{"compound": "Si dangling bond back-bonded to two Si and one O near the interface of the HfO₂/SiO₂/Si(001) stack", "system": "0.5 Å into the Si from interface 4, the lower (001) face of Si against SiO2, total charge 0, reaction: Si• + H2O → Si-OH + H", "method": "hybrid DFT (HSE06)", "remark": "one path at one site in one model; the molecule starts bonded to another atom; the released atom ends up bonded, not free; not checked against measurements", "forward energy barrier [eV]": 1.48, "total-energy change from initial to final state [eV]": -0.13}
{"compound": "three-coordinated Si defect (2 × Si, 1 × O neighbors) near the interface of Si(001) with SiO₂", "system": "1.2 Å into the Si from interface 1, total charge 0, reaction: Si-H + H2O → Si-OH + H2", "method": "hybrid DFT (HSE06)", "remark": "one path at one site in one model; not checked against measurements", "forward energy barrier [eV]": 1.38}
{"compound": "three-coordinated Si defect (2 × Si, 1 × O neighbors) near the interface of Si(001) with Al₂O₃", "system": "0.6 Å into the Si from interface 2, the lower (001) face of Si against Al2O3, total charge 0, reaction: Si-H → bare Si + H in a nearby bond", "method": "DFT (r2SCAN)", "remark": "one path at one site in one model; the same calculation in HSE06 missed its lab check", "forward energy barrier [eV]": 2.64, "activation energy for the reverse reaction, E_a,r [eV]": 0.61, "total-energy change from initial to final state [eV]": 2.03}
{"compound": "a Si dangling bond (backed by three O) near the interface of SiO2 on Si0.75Ge0.25(001) strained to Si", "system": "3.6 Å into the amorphous SiO2 from interface 2, total charge 0, reaction: Si• + HF → Si-F + H", "method": "RPBE", "remark": "one path at one site in one model; the released atom ends up bonded, not free; not checked against measurements", "forward energy barrier [eV]": 0.92}
{"compound": "a Si dangling bond (backed by two C and one N) near the interface of nitrided SiO2 on 4H-SiC(11-20)", "system": "0.6 Å into the 4H-SiC from interface 2, total charge 0, reaction: Si• + NH3 → Si-NH2 + H", "method": "RPBE", "remark": "one path at one site in one model; the bonds that change differ from those named; not checked against measurements", "forward energy barrier [eV]": 1.73, "activation energy for the reverse reaction, E_a,r [eV]": 0.33, "total-energy change from initial to final state [eV]": 1.40}
{"compound": "a Ge dangling bond (backed by two Si and one Ge) near the interface of SiO2 on relaxed Si0.25Ge0.75(001)", "system": "0.9 Å into the Si0.25Ge0.75 from interface 1, total charge +1, reaction: Ge-H + H in a bond of the channel → bare Ge + H2", "method": "HISS", "remark": "one path at one site in one model; the same calculation in HSE06 missed its lab check", "forward energy barrier [eV]": 1.39, "activation energy for the reverse reaction, E_a,r [eV]": 0.63, "total-energy change from initial to final state [eV]": 0.76}
{"compound": "Si dangling bond back-bonded to three N atoms near the interface of Si₃N₄ on the polar faces of Al₀.₂₅Ga₀.₇₅N", "system": "1.0 Å into the amorphous Si3N4 from interface 2, the N face, (000-1), of Al0.25Ga0.75N against Si3N4, total charge 0, reaction: Si• + HF → Si-F + H", "method": "DFT (r2SCAN)", "remark": "one path at one site in one model; the released atom ends up bonded, not free; the start was held apart, and is no minimum; a doubtful saddle; no saddle lies above both ends; not checked against measurements", "forward energy barrier [eV]": 0.00}
{"compound": "an O vacancy near the interface of amorphous SiO2 on amorphous InGaZnO4 (model 2)", "system": "2.3 Å into the amorphous InGaZnO4 from interface 1, total charge 0, reaction: the O vacancy + H2 → 2 H on its cations", "method": "DFT (r2SCAN)", "remark": "one path at one site in one model; not checked against measurements", "forward energy barrier [eV]": 0.86, "activation energy for the reverse reaction, E_a,r [eV]": 1.63, "total-energy change from initial to final state [eV]": -0.77}
{"compound": "O vacancy in the vicinity of the a-InGaZn₄O₇/a-HfO₂ interface", "system": "0.1 Å into the amorphous InGaZn4O7 from interface 2, total charge +2, reaction: H in the O vacancy + H on a nearby anion → the vacancy + H2", "method": "hybrid DFT (HSE06)", "remark": "one path at one site in one model; not checked against measurements", "forward energy barrier [eV]": 1.05, "activation energy for the reverse reaction, E_a,r [eV]": 0.08, "total-energy change from initial to final state [eV]": 0.97}
{"compound": "N_2O≡Si dangling bond near the Si(001)/Si₄O₅N₂ interface", "system": "1.9 Å into the amorphous Si4O5N2 from interface 1, total charge 0, reaction: Si• + HCl → Si-Cl + H", "method": "LC-ωPBE", "remark": "one path at one site in one model; an end point may not be fully relaxed; not checked against measurements", "forward energy barrier [eV]": 1.05, "activation energy for the reverse reaction, E_a,r [eV]": 0.86, "total-energy change from initial to final state [eV]": 0.18}
{"compound": "O vacancy in the vicinity of the a-In₃GaZn₂O₈/a-HfO₂ interface", "system": "6.3 Å into the amorphous In3GaZn2O8 from interface 2, total charge +2, reaction: H in the O vacancy + H on a nearby anion → the vacancy + H2", "method": "hybrid DFT (HSE06)", "remark": "one path at one site in one model; an end point may not be fully relaxed; not checked against measurements", "forward energy barrier [eV]": 1.50}
{"compound": "regular Al-O bond near the interface of Al2O3 on As-terminated In0.5Ga0.5As(001)", "system": "1.0 Å into the amorphous Al2O3 from interface 1, the upper As-terminated (001) face of In0.5Ga0.5As against Al2O3, total charge 0, reaction: Al-O + HF → Al-F + H-O", "method": "DFT (r2SCAN)", "remark": "one path at one site in one model; the bonds that change differ from those named; not checked against measurements", "forward energy barrier [eV]": 1.10, "activation energy for the reverse reaction, E_a,r [eV]": 0.83, "total-energy change from initial to final state [eV]": 0.27}
{"compound": "a Ge dangling bond (backed by three O) near the interface of GeO2 on Ge(001)", "system": "3.7 Å into the amorphous GeO2 from interface 2, total charge 0, reaction: Ge-H + H2O → Ge-OH + H2", "method": "HISS", "remark": "one path at one site in one model; not checked against measurements", "forward energy barrier [eV]": 2.45}
{"compound": "threefold-coordinated Si with back bonds to one Ge, one O and one Si near the interface of HfO₂/SiO₂ on Si-strained Si₀.₇₅Ge₀.₂₅(001)", "system": "0.6 Å into the Si0.75Ge0.25 from interface 1, the upper (001) face of Si0.75Ge0.25 against SiO2, total charge 0, reaction: Si-H + HF → Si-F + H2", "method": "HISS", "remark": "one path at one site in one model; more than one step, with one saddle converged; not checked against measurements", "forward energy barrier [eV]": 0.85, "activation energy for the reverse reaction, E_a,r [eV]": 2.44}
{"compound": "near-interface regular oxygen atom, a-Al₂O₃ on a-In₃GaZn₂O₈", "system": "3.9 Å into the amorphous In3GaZn2O8 from interface 1, total charge +1, reaction: O-H → H on another O, sought towards the channel's middle", "method": "hybrid DFT (HSE06)", "remark": "one path at one site in one model; may include a change elsewhere in the stack; more than one step, with one saddle converged; not checked against measurements", "forward energy barrier [eV]": 0.62}
{"compound": "regular Si-N bond near the interface of Si3N4 on the polar faces of GaN", "system": "1.1 Å into the amorphous Si3N4 from interface 2, the N face, (000-1), of GaN against Si3N4, total charge 0, reaction: Si-N + H2 → Si-H + H-N", "method": "r2SCAN+rVV10", "remark": "one path at one site in one model; the bonds that change differ from those named; not checked against measurements", "forward energy barrier [eV]": 2.42, "activation energy for the reverse reaction, E_a,r [eV]": 2.22, "total-energy change from initial to final state [eV]": 0.19}